DFT results

Within DFT-HSE06, the (10-10) surface of ScCuGe in P-62m (11.1 Å film) is found to have a mean density of states in a window of roughly ±0.2 eV centred on EF of 0.150 states/eV per atom.
ZrNi2Si2 in P4/nmm, no. 129 was studied in DFT-PBEsol, where its mean density of states in a window of roughly ±0.2 eV centred on EF equals 0.444 states/eV per atom.
SrPd2GaSi in P4/nmm, no. 129 was studied in DFT (LDA), where its mean density of states in a window of roughly ±0.2 eV centred on EF equals 0.599 states/eV per atom.
The (110) surface of Ca3RhSn3 in C2/m (8.4 Å film) was studied in DFT-PBEsol, where its mean density of states in a window of roughly ±0.2 eV centred on EF equals 0.446 states/eV per atom.
Within DFT-r2SCAN, the (100) surface of TiIrAu in C2/m (8.7 Å film) is found to have a mean density of states in a window of roughly ±0.2 eV centred on EF of 0.906 states/eV per atom.
A (001)-oriented surface of FeAlGe in P4/nmm, no. 129 (10.9 Å thick film) was studied in DFT-PBEsol, where its mean density of states in a window of roughly ±0.2 eV centred on EF equals 0.638 states/eV per atom.
Pd2In3 in P-3m1, no. 164 was studied in DFT-HSE06, where its mean density of states in a window of roughly ±0.2 eV centred on EF equals 0.246 states/eV per atom.
The (110) surface of YScIrNi in F-43m (4.6 Å film) was studied in v2-sregTM, where its mean density of states in a window of roughly ±0.2 eV centred on EF equals 0.748 states/eV per atom.